Compound & Symmetry & Theory & Result \\
\hline
monoclinic ZnAl₄O₇ & C2/c & DFT (r2SCAN) & EFG V_zz (Zn) 8.43 ×10²¹ V/m²; quadrupole asymmetry parameter for zinc 0.50; Zn quadrupolar coupling constant C_Q (absolute value) 24.9 MHz; position of the highest-frequency peak in the zinc NQR spectrum 7.15 MHz \\
tetragonal CaScIn₂ & P4/mmm & DFT (r2SCAN) & EFG V_zz (Sc) -1.03 ×10²¹ V/m²; quadrupole asymmetry parameter for scandium 0.00; Sc quadrupolar coupling constant C_Q (absolute value) 5.48 MHz; position of the highest-frequency peak in the scandium NQR spectrum 1.17 MHz; EFG V_zz (Ca) -0.20 ×10²¹ V/m²; quadrupole asymmetry parameter for calcium 0.00 \\
rhombohedral TlIrF₆ & R-3 & DFT (r2SCAN) & EFG V_zz (Tl) 2.71 ×10²¹ V/m²; quadrupole asymmetry parameter for thallium 0.98; EFG V_zz (F) 17.8 ×10²¹ V/m²; quadrupole asymmetry parameter for fluorine 0.48 \\
tetragonal Hf₄Ru₅Al & P4/mmm & DFT (r2SCAN) & EFG V_zz (Al) -1.24 ×10²¹ V/m²; quadrupole asymmetry parameter for aluminum 0.00; Al quadrupolar coupling constant C_Q (absolute value) 4.41 MHz; position of the highest-frequency peak in the aluminum NQR spectrum 1.32 MHz \\
monoclinic ScCo₃Zn₉ & C2/m & DFT (r2SCAN) & EFG V_zz (Sc) 2.75 ×10²¹ V/m²; quadrupole asymmetry parameter for scandium 0.70; Sc quadrupolar coupling constant C_Q (absolute value) 14.6 MHz; position of the highest-frequency peak in the scandium NQR spectrum 2.97 MHz \\
Cs3Pb2Cl9 & P-3m1 & r2SCAN+rVV10 & EFG V_zz (Pb) -1.15 ×10²¹ V/m²; quadrupole asymmetry parameter for lead 0.00 \\
triclinic HgGa₂Se₃S & P1 & r2SCAN+rVV10 & EFG V_zz (S) -8.98 ×10²¹ V/m²; quadrupole asymmetry parameter for sulfur 0.46; S quadrupolar coupling constant C_Q (absolute value) 15.1 MHz; position of the highest-frequency peak in the sulfur NQR spectrum 7.80 MHz \\
tetragonal RhPtGa₂ & P4/mmm & DFT (r2SCAN) & EFG V_zz (Rh) 3.25 ×10²¹ V/m²; quadrupole asymmetry parameter for rhodium 0.00; EFG V_zz (Ga) -3.49 ×10²¹ V/m²; quadrupole asymmetry parameter for gallium 0.36; Ga quadrupolar coupling constant C_Q (absolute value) 14.4 MHz; position of the highest-frequency peak in the gallium NQR spectrum 7.36 MHz \\
trigonal MgCoIO₆ & P312 & DFT (r2SCAN) & EFG V_zz (Mg) -0.33 ×10²¹ V/m²; quadrupole asymmetry parameter for magnesium 0.00; Mg quadrupolar coupling constant C_Q (absolute value) 1.57 MHz; position of the highest-frequency peak in the magnesium NQR spectrum 0.471 MHz; EFG V_zz (Co) -0.83 ×10²¹ V/m²; quadrupole asymmetry parameter for cobalt 0.00 \\
monoclinic La₄CoPd & C2/c & DFT (r2SCAN) & EFG V_zz (Co) 6.39 ×10²¹ V/m²; quadrupole asymmetry parameter for cobalt 0.63; Co quadrupolar coupling constant C_Q (absolute value) 64.8 MHz; position of the highest-frequency peak in the cobalt NQR spectrum 13.3 MHz; EFG V_zz (Pd) -5.43 ×10²¹ V/m²; quadrupole asymmetry parameter for palladium 0.48 \\
tetragonal SrMgSnBr₆ & P4₂nm & r2SCAN+rVV10 & EFG V_zz (Sr) -1.40 ×10²¹ V/m²; quadrupole asymmetry parameter for strontium 0.76; Sr quadrupolar coupling constant C_Q (absolute value) 10.3 MHz; position of the highest-frequency peak in the strontium NQR spectrum 1.64 MHz; EFG V_zz (Mg) 0.30 ×10²¹ V/m²; quadrupole asymmetry parameter for magnesium 0.81 \\
hexagonal Sc₇Rh₃ & P6₃mc & DFT (r2SCAN) & EFG V_zz (Rh) 9.68 ×10²¹ V/m²; quadrupole asymmetry parameter for rhodium 0.15 \\
Na3AlF6 & P21/c & DFT (r2SCAN) & EFG V_zz (Al) 0.161 ×10²¹ V/m²; quadrupole asymmetry parameter for aluminum 0.93; Al quadrupolar coupling constant C_Q (absolute value) 0.570 MHz; position of the highest-frequency peak in the aluminum NQR spectrum 0.152 MHz \\
trigonal NiIrSn₂ & P-3m1 & DFT (r2SCAN) & EFG V_zz (Ni) -5.16 ×10²¹ V/m²; quadrupole asymmetry parameter for nickel 0.00; Ni quadrupolar coupling constant C_Q (absolute value) 20.2 MHz; position of the highest-frequency peak in the nickel NQR spectrum 10.1 MHz; EFG V_zz (Sn) 8.83 ×10²¹ V/m²; quadrupole asymmetry parameter for tin 0.00 \\
Sc4Mg & I4/m & DFT (r2SCAN) & EFG V_zz (Sc) -0.89 ×10²¹ V/m²; quadrupole asymmetry parameter for scandium 0.04; Sc quadrupolar coupling constant C_Q (absolute value) 4.73 MHz; position of the highest-frequency peak in the scandium NQR spectrum 1.01 MHz; EFG V_zz (Mg) 0.08 ×10²¹ V/m²; quadrupole asymmetry parameter for magnesium 0.00 \\
trigonal TlCaBiI₆ & P312 & r2SCAN+rVV10 & EFG V_zz (Tl) 0.097 ×10²¹ V/m²; quadrupole asymmetry parameter for thallium 0.00; EFG V_zz (Ca) 0.041 ×10²¹ V/m²; quadrupole asymmetry parameter for calcium 0.00; Ca quadrupolar coupling constant C_Q (absolute value) 0.040 MHz; position of the highest-frequency peak in the calcium NQR spectrum 0.009 MHz \\